1. NiSn₂ (Fm-3m): r2SCAN min. optical phonon freq. at Γ (imag. as negative) 146.7 1/cm